First-principles data

Formula & Space group & Case & Functional & Remark & Result \\
\hline
hawleyite (cadmium sulfide) & - & vanadium on the cadmium site & r2SCAN & - & unpaired-spin count for q = +2 1; unpaired-spin count for q = +1 2; unpaired-spin count for q = 0 3; on-site magnetic moment of V in the +2 charge state, integrated over the PAW sphere 1.10 μB; on-site magnetic moment of V in the +1 charge state, integrated over the PAW sphere 1.85 μB; on-site magnetic moment of V in the 0 charge state, integrated over the PAW sphere 2.46 μB \\
ZnTe & F-43m & Sc on Zn's site & r2SCAN+rVV10 & - & unpaired-spin count for q = +1 0.0; unpaired-spin count for q = 0 1; unpaired-spin count for q = -1 0.0 \\
Ge4SeS3 & P-1, triclinic & chromium on the germanium site (Cr(Ge)), ordered alloy, host site 2i (neighbors: 2 × S, 1 × Se, ⟨d⟩ = 2.48 Å) & r2SCAN+rVV10 & - & unpaired-spin count for q = +1 3; unpaired-spin count for q = 0 4; unpaired-spin count for q = -1 5; on-site magnetic moment of Cr in the +1 charge state, integrated over the PAW sphere 2.92 μB; on-site magnetic moment of Cr in the 0 charge state, integrated over the PAW sphere 3.33 μB; on-site magnetic moment of Cr in the -1 charge state, integrated over the PAW sphere 3.58 μB \\
Ga3AlP4 & P-43m, cubic & lithium on the gallium site (Li(Ga)), ordered phase of the alloy & r2SCAN & - & unpaired-spin count for q = -1 1; unpaired-spin count for q = -2 0.0; on-site magnetic moment of Li in the -1 charge state, integrated over the PAW sphere 0.02 μB \\
rutile GeO2 & P42/mnm & Si on O's site & r2SCAN & - & unpaired-spin count for q = +6 0.0 \\
MgZn3Se4 & P-43m, cubic & zirconium on the zinc site (Zr(Zn)), ordered phase of the alloy & r2SCAN & the spin is unsure & unpaired-spin count for q = +2 0.0; unpaired-spin count for q = +1 1; unpaired-spin count for q = 0 2; on-site magnetic moment of Zr in the +1 charge state, integrated over the PAW sphere 0.66 μB; on-site magnetic moment of Zr in the 0 charge state, integrated over the PAW sphere 1.20 μB \\
Al4Sb3As & P-43m, cubic & platinum on the aluminum site (Pt(Al)), ordered phase of the alloy & r2SCAN+rVV10 & the spin is unsure & unpaired-spin count for q = 0 1; on-site magnetic moment of Pt in the 0 charge state, integrated over the PAW sphere 0.27 μB \\
ceria (CeO2) & - & calcium on the cerium site (Ca(Ce)) & r2SCAN & - & unpaired-spin count for q = +1 1; unpaired-spin count for q = -2 0.0; on-site magnetic moment of Ca in the +1 charge state, integrated over the PAW sphere 0.00 μB \\
GeAsSe & Pnna, orthorhombic & boron at an interstitial site (B(i)) & r2SCAN+rVV10 & the spin is unsure; a lower state may be missing; the guest may have taken a host atom's site & unpaired-spin count for q = +1 0.0 \\
silicon carbodiimide nitride (Si2CN4) & Aea2, orthorhombic & hydrogen on the nitrogen site (H(N)), at the 8b Wyckoff position with 1 C nearest neighbours, average distance 1.21 Å & r2SCAN & - & unpaired-spin count for q = +2 0.0; unpaired-spin count for q = 0 0.0; unpaired-spin count for q = -2 0.0; unpaired-spin count for q = -3 1; on-site magnetic moment of H in the -3 charge state, integrated over the PAW sphere 0.00 μB \\
MgZnSe2 & P-4m2 & interstitial Ru, an ordered alloy & r2SCAN+rVV10 & the spin is unsure; a lower state may be missing & unpaired-spin count for q = +2 0.0; unpaired-spin count for q = +1 1; unpaired-spin count for q = 0 2; unpaired-spin count for q = -1 1; on-site magnetic moment of Ru in the +1 charge state, integrated over the PAW sphere 0.86 μB; on-site magnetic moment of Ru in the 0 charge state, integrated over the PAW sphere 1.72 μB \\
HZO (HfZrO4) & Cmmm, orthorhombic & cobalt on the hafnium site (Co(Hf)) & r2SCAN & - & unpaired-spin count for q = +2 3; unpaired-spin count for q = +1 2; unpaired-spin count for q = 0 1; unpaired-spin count for q = -2 3; unpaired-spin count for q = -3 2; on-site magnetic moment of Co in the +2 charge state, integrated over the PAW sphere 1.31 μB \\